DFT results

crystal & space group & method & remark & net magnetic moment μ [μB/atom] \\
\hline
Ta11Al4 & P2/m & r²SCAN & - & 0.00 \\
Ag2CdGeS4 & I-4 & r2SCAN+rVV10 & - & 0.00 \\
CuNbO3 & C2/m & PBEsol & - & 0.00 \\
Ba2VO4 & P21/c & r²SCAN & the magnetic order is undecided & 0.14 \\
Sc3Te2Se & C2/m & r2SCAN+rVV10 & - & 0.00 \\
Ge3Te4 & R-3m & r2SCAN+D4 & - & 0.00 \\
PdAg & P4/nmm & r²SCAN & - & 0.00 \\
(SF6)7(TeF6) & Im-3m & rev-vdW-DF2 & - & 0.00 \\
MgMn6Sn6 & P6/mmm & r²SCAN & - & 0.00 \\
Cs2Sn2ICl5 & Amm2 & r2SCAN+rVV10 & - & 0.00 \\
CaPdF4 & I4/mcm & r²SCAN & - & 0.33 \\
HgPb4 & R-3m & r2SCAN+rVV10 & - & 0.00 \\
Rh31Sb & Pm-3m & r²SCAN & - & 0.00 \\
Ba3La8PdF32 & P1 & PBE0 & - & 0.00 \\
Hf6CN5 & C2/m & r²SCAN & - & 0.00 \\
YMnSi & Pnma & r²SCAN & - & 0.00 \\
NpPt2Zn4 & P42/mnm & r²SCAN & the magnetic order is undecided & 0.58 \\
Y7SbS5 & Cmcm & r2SCAN+rVV10 & - & 0.03 \\
Hf2TiN & P63/mmc & r²SCAN & - & 0.00 \\
Cu8Ga7AlO16 & C2/m & r2SCANh & - & 0.00 \\
Co2Si(P2O7)2 & C2/c & r2SCAN+U & - & 0.00 \\
Cd5Al2Te8 & I-4m2 & r2SCAN+rVV10 & - & 0.00 \\
TlCaF3 & R3m & r²SCAN & - & 0.00 \\
Ti6N5 & C2/m & r²SCAN & - & 0.00 \\
ScPd3Zn2 & Cmmm & r²SCAN & - & 0.00 \\
Sb2Te2S & Pnma & r2SCAN+rVV10 & - & 0.00 \\
Ti15ReSi16 & Cm & r²SCAN & - & 0.00 \\
Be2GeSiN4 & Pmn21 & HSE06 & - & 0.00 \\
ScRhAl5 & P4/mmm & r²SCAN & - & 0.00 \\
Mg3Ag6Ga & P4mm & r²SCAN & - & 0.00 \\
Tm5Rh2In4 & Pbam & r²SCAN & 4f moments left out & 0.00 \\
Ag4SnTe5 & I-4 & r2SCAN+rVV10 & - & 0.00 \\